| Compound | Case | Method | Remark | Result |
|---|---|---|---|---|
| α-cristobalite SiO2(101) surface with 4.9 F atoms per nm² | C atom (bonded to 2 H, N and C; C-N 1.49 Å, C-C 1.52 Å) of intact adsorbed Hf(NEtMe)4, surface coverage 0.61 nm⁻² | r2SCAN+rVV10 | - | length of the C–H bond 1.09 angstrom; height above the topmost non-hydrogen atom of the adsorbate-free surface 1.0 angstrom |
| surface-hydroxylated anatase TiO2(001) (4.7 OH_t/nm²) | C atom (bonded to 3 H and Si; one of 3 alike) of intact adsorbed trimethyl(pyrrolidino)silane, surface coverage 0.78 nm⁻² | r2SCAN+rVV10 | the real surface's full reconstruction is left out; at best metastable, as a reacted form is lower | length of the C–H bond 1.09 angstrom; length of the C–Si bond 1.86 angstrom; height above the topmost non-hydrogen atom of the adsorbate-free surface 1.6 angstrom |